First-principles data

* cyclo[CCH(O)CH2CH2CCHCH2CH] adsorbed on Rh(111): rev-vdW-DF2 net Bader charge on the adsorbate -0.71 e, work function change on adsorption (one adsorbate per 1.01 nm²) -0.94 eV, highest harmonic wavenumber of the adsorbate 2996 cm-1
* PH₃ on the (0001) face of β-Si₃N₄ with surface densities of 6.0 nm⁻² F and 6.0 nm⁻² NH, not dissociated, surface concentration 0.67E14 cm-2: r2SCAN+rVV10 net Bader charge on the adsorbate 0.05 e, vacuum level shift on adsorption -0.19 eV
* MoO on the Mo/Si-terminated (110) surface of tetragonal MoSi₂: rev-vdW-DF2 net Bader charge on the adsorbate -0.50 e, work function change on adsorption (one adsorbate per 1.25 nm²) -0.06 eV, highest harmonic wavenumber of the adsorbate 678 cm-1
* SiF2 adsorbed on bare W(110), coverage 0.88 per nm², intact: r2SCAN+rVV10 net Bader charge on the adsorbate -0.44 e, work function change on adsorption 0.37 eV
* Me-amd adsorbed on Ru(0001), Me-amd: N,N'-dimethylacetamidinate: rev-vdW-DF2 net Bader charge on the adsorbate -0.35 e, work function change on adsorption (one adsorbate per 1.02 nm²) -1.52 eV, highest harmonic wavenumber of the adsorbate 3068 cm-1
* adsorbed CH₃C on Hf/N-terminated HfN(100): rev-vdW-DF2 (remark: the program warned about an electronic state) net Bader charge on the adsorbate -0.59 e, work function change on adsorption (one adsorbate per 1.03 nm²) 0.07 eV, highest harmonic wavenumber of the adsorbate 2979 cm-1
* SiH3(NMe2) adsorbed on bare Si(100), with buckled dimers (p(2×2)), not dissociated, surface concentration 0.85E14 cm-2: r2SCAN+rVV10 (remark: at best metastable, as a reacted form is lower in r2SCAN+rVV10) net Bader charge on the adsorbate -0.16 e, vacuum level shift on adsorption -1.01 eV
* Al(N(CH3)3) adsorbed on Al-terminated RuAl(100): rev-vdW-DF2 net Bader charge on the adsorbate -0.22 e, work function change on adsorption (one adsorbate per 1.07 nm²) -0.80 eV, highest harmonic wavenumber of the adsorbate 3027 cm-1